First-principles data

## hafnium nitride (001)–sodium(110) interface
r²SCAN+rVV10 results
work of separation: 0.84 J/m²
work of adhesion (at most twice the metal's surface energy): 0.53 J/m²
contact angle: 0 degrees
spacing: 2.86 Å

## interface between a-Nb0.8Ta0.2O2.5 and 4H-SiC
r²SCAN with hybrid band edges results
remark: a learned potential made the glass; this method failed a lab check: barrier for electrons
electron barrier: -0.155 eV